At the r²SCAN level, the neutral point defect V_Ti in InPd2Ti (No. 225) (titanium chemical potential at its upper limit) shows a formation energy before relaxation of 1.88 eV and a change in net magnetic moment of 0.0 Bohr magnetons.
According to r²SCAN, a randomly mixed alloy of ScxZr1−xN (x = 0.5) (No. 225) (remark: Its Zr was calculated without spin, though such an ion may have a moment. In our three tests the state with spin was the lower, so these values may be a wrong state's) has a formation energy from the elements of -2.10 eV atom⁻¹.
According to r2SCAN+rVV10 with HSE06 band edges, the point defect Cr_In in CdInPSe (No. 160) (remark: further charges may be stable) has a number of unpaired electrons in the +1 charge state of 2, a number of unpaired electrons in the 0 charge state of 3 and a number of unpaired electrons in the -1 charge state of 4.
At the r2SCAN+rVV10 level, a dilute Fe solute in Tb4Sb3 (I-43d) (remark: it replaces Sb; 4f moments left out) shows a dissolution energy at saturation of 1.02 eV, a volume change of -4.5 Å³ per solute atom and an impurity magnetic moment of 2.5 Bohr magnetons.